| compound | space group | system | functional | result |
|---|---|---|---|---|
| Al2Mg | I4_1/amd | geometry optimized at the r²SCAN level | HSE | (ρ₀λ)_a, constant mean free path 7.27 ×10⁻¹⁶ Ω m²; ρ₀λ product along c (constant mean free path approximation) 8.26 ×10⁻¹⁶ Ω m²; resistivity scaling figure of merit ρλ (constant-λ approximation, from orientation-averaged σ) 7.58 ×10⁻¹⁶ Ω m² |
| pristine Cu(111) | - | surface Cu atom (bonded to 9 Cu, and to Br of the adsorbate; level with the adsorbate-free surface's top heavy atom; one of 4 alike) beside intact adsorbed AlBr3, 1.14 nm⁻² coverage | r2SCAN on r2SCAN+rVV10 geometries | ground-state QTAIM charge of Cu 0.05 e; net Bader charge of the core-ionized copper atom, core-hole charge included 0.54 e |